## a-InGaZnO4 at a low density of 5.24 g/cm³, O atom (bonded to 2 In and 2 Ga; to 1 In and 2 Ga without the defect; 2.50 Å from the defect) at interstitial H (charge -1; as H on metal; nearest metals Ga at 1.6 Å, In at 2.0 Å, Ga at 2.9 Å, Ga at 3.1 Å and Ga at 3.1 Å)
LAK on r2SCAN geometries results
remark: such values missed their lab check; a learned potential made the glass; usually not the lowest form at this charge
C_Q(¹⁷O): -1.91 MHz